r²SCAN gives germanium(II) telluride (R3m) (polar rhombohedral structure, in uniaxial strain normal to (11-20), lateral lattice held) a strain energy (at 1.2% tensile strain) of 1.2 meV/atom and a strain energy (at 3% tensile strain) of 7.0 meV/atom.